Calculated properties

| Compound | Space group | Case | measured | Theory | Calculated band gap [eV] |
|---|---|---|---|---|---|
| monoclinic InAlSe₃ | Cc, monoclinic | - | - | HSE06 | 2.19 |
| tetragonal TiIrRuAl₆ | P4mm, tetragonal | - | - | HSE06 | 0.00 |
| orthorhombic BeSiN₂ | - | at 10 GPa | - | HLE17 | 6.39 |
| LaAgPt2Al2 | Cccm | - | - | rSCAN | 0.00 |
| cubic Sn₃PbTe₄ | Pm-3m, cubic | - | - | HSE06 | 0.26 |
| tetragonal MoFe₂ScN | P4/mmm, tetragonal | - | - | optB88-vdW | 0.00 |
| triclinic P₂S₃ | P-1, triclinic | - | - | r2SCAN+D3(BJ) | 2.04 |
| Ga7As3Sb4 | R3m | on the lattice of In7As3Sb4 | - | HSE06 | 0.00 |
| InAl3Sb4 | I-42m | +2% biaxial strain in the (100) plane, other dimensions held | - | DD-r2SCANH | 1.46 |
| orthorhombic Cu₂HgPbS₂Te₂ | Fmm2, orthorhombic | - | - | LAK | 0.00 |
| Eu2NiPdZn2Al4 | Amm2 | - | - | HSE06 | 0.00 |
| tetragonal HfZr₂TiO₈ | P-42m, tetragonal | (100) biaxial strain, ε∥ = +1%, ε⊥ = 0 | - | GW (G0W0@r2SCAN) | 5.31 |
| cubic KNa₂Sb | Fm-3m, cubic | under biaxial strain of +1.6% in the (001) plane | unstrained KNa2Sb (Fm-3m): band gap 1.0 eV | GLLB-SC | 2.37 |
| trigonal K₃Ta₂AsO₉ | P-3m1, trigonal | - | - | GW (G0W0@HSE06) | 4.67 |
| rhombohedral Ru₂CO | R3m, rhombohedral | - | - | PBEsol+DMFT | 0.28 |
| Na2TlSbSe4 | I-42m | - | - | DD-RSH-CAM | 2.98 |
| orthorhombic Ca₂ZnNi₂ | Immm, orthorhombic | in the Ca₂MgNi₂ lattice | - | LDA | 0.00 |
| rhombohedral InAl₄PAs₄ | R3m, rhombohedral | +1.5% uniaxial strain parallel to [0001] | - | HISS | 1.67 |
| rhombohedral Sc₂OSeF₂ | R-3m, rhombohedral | - | - | HSE06 | 2.60 |
| tetragonal Ti₃Mo₃N₄ | P4mm, tetragonal | - | - | HSE06 | 0.00 |
| hexagonal ScInSe₂ | P6₃/mmc, hexagonal | under biaxial strain of +1% in the (0001) plane | - | GW (G0W0@HSE06) | 0.59 |
| tetragonal CoIr₂NiSi₂ | I-4, tetragonal | - | - | PBEsol | 0.00 |
| KLi2SbS4 | I-42m | - | - | DD-PBE0 | 3.96 |
| orthorhombic NbW₂ | Cmme, orthorhombic | - | - | HSE06 | 0.00 |